P63/mmc Ti2AlC(0001) on I41/amd YVO4(110); r2SCAN+rVV10 with HSE06 band edges (remark: this method failed a lab check: a barrier's change between two metals on one substrate); electron barrier: 0.49 eV; hole barrier: 3.96 eV
PdSe(001) [P4₂/mbc]/InP(100) [F4̄3m] interface; r2SCAN+rVV10; work of separation: 1.31 J/m²; shortest distance across: 2.25 Å; interface dipole: 0.78 eV
Sb(0001) on top of ZnWO₄(010) (wolframite type); r2SCAN+rVV10 with HSE06 band edges; electron barrier: 0.71 eV
PbTiO₃(100) [P4mm] grown on SrO(100) [Fm3̄m]; r2SCAN+rVV10 with HSE06 band edges; valence offset (film less substrate): 1.33 eV; conduction offset (film less substrate): -0.59 eV